Computed values

Calculations on Ca2PbP2 [P-4m2] with GGA-PBE yield an atomic volume of 26.9 Å3/atom.
Calculations on Hf2ZrTi2N5 [Imm2] with GGA-PBEsol (remark: doubtful: it includes the strain energy of another functional's geometry) yield an E_f of -1.92 eV atom⁻¹.
Calculations on SnTi2O6 [C2] (+1.5% (001) biaxial strain) with GGA-PBEsol yield a theoretical min. direct gap of 3.664 eV.
Calculations on Ta4NiAl11 [C222] with LDA yield a longest Al bond length in the first coordination shell of 2.890 Å.
With r²SCAN, we obtain for Mo2SeTe3 [P3m1] a theoretical min. direct gap of 0.468 eV.
With MACE-MPA-0 (machine-learned potential), we obtain for NbWAl10 [P312] (+1% (0001) biaxial strain) a strain energy of 2.573 meV/atom and a mean biaxial stress (tension positive) of 2.607 GPa.
Calculations on Sr2RuTaO6 [P4/mmm] (+0.75% uniaxial strain along [110]) with GGA-PBEsol yield a mean transverse normal strain of -0.237 %.
Calculations on Sr2ScNbO6 [Pmm2] with GGA-PBEsol yield a theoretical band gap of 1.41 eV.
Calculations on V2MnNi [P4/mmm] with GGA-PBEsol yield a near-Fermi-level density of states (DOS, window half-width ≈ 0.2 eV) of 1.286 states/eV per atom and an average Fermi velocity of 2.351 10⁵ m/s.
Calculations on Ga2PAs [P3m1] (P3m1 atomic arrangement with 17% mixed pairs) with LDA yield an atomic volume of 21.2 Å3/atom.
Calculations on Tl3SbS3 [R3m] with r²SCAN yield an atomic volume of 29.0 Å3/atom.
With rSCAN, we obtain for tungsten mononitride (WN) [P6_3mc] a near-Fermi-level density of states (DOS, window half-width ≈ 0.2 eV) of 0.659 states/eV per atom and an average Fermi velocity of 4.084 10⁵ m/s.
Calculations on K4Li2AsP [Amm2] (-3% biaxial strain in the (001) plane) with GGA-PBE yield an atomic volume of 28.6 Å3/atom.
With HSEsol, we obtain for Cs2PbSnBr6 [P4/mmm] (P4/mmm atomic arrangement with 67% mixed pairs) a theoretical band gap of 1.49 eV.
Calculations on HfTiSi2 [Pmn2_1] (uniaxially strained by +1% along [100]) with GGA-PBEsol yield a longest Hf bond length in the first coordination shell of 2.879 Å and a mean transverse normal strain of -0.285 %.
With WC, we obtain for TiTaC2 [Pmmn] (+4.5% shear strain between [001] and [100]) a theoretical band gap of 0.00 eV.
With revPBE, we obtain for AgBiO2 [C2/m] (remark: doubtful: it includes the strain energy of another functional's geometry) a relative energy vs. the P4mm polymorph of -231.4 meV/atom.
With WC, we obtain for SnAs2Se4 [I-4m2] (remark: doubtful) a near-Fermi-level density of states (DOS, window half-width ≈ 0.2 eV) of 0.280 states/eV per atom.
Calculations on lithium metatitanate (Li2TiO3) [Immm] with MACE-MPA-0 (machine-learned potential) yield a bulk modulus of 124 GPa.
Calculations on HfZrW4 [F-43m] (ε_biax = +4.5% in the (001) plane, all other strains zero) with LDA yield a near-Fermi-level density of states (DOS, window half-width ≈ 0.2 eV) of 0.474 states/eV per atom.
With GGA-PBEsol, we obtain for B2 nickel monoaluminide [Pm-3m] (remark: without LO-TO splitting) a highest optical phonon frequency at Γ of 303 cm⁻¹.
Calculations on NiMn [R-3m] with LDA (remark: doubtful) yield a near-Fermi-level density of states (DOS, window half-width ≈ 0.2 eV) of 1.646 states/eV per atom and an average Fermi velocity of 2.829 10⁵ m/s.
Calculations on KLiTaNbO6 [R3] with MACE-MPA-0+D3(BJ) (machine-learned potential) yield an atomic volume of 12.5 Å3/atom.
Calculations on beta-Si3N4 [P63/m] (-0.75% biaxial strain in the (0001) plane) with GFN1-xTB (tight binding) yield an average electron effective mass of 1.31 m_0. As measured, Si3N4 (amorphous) has an electron mass of 0.5 m_e (film, approximate value).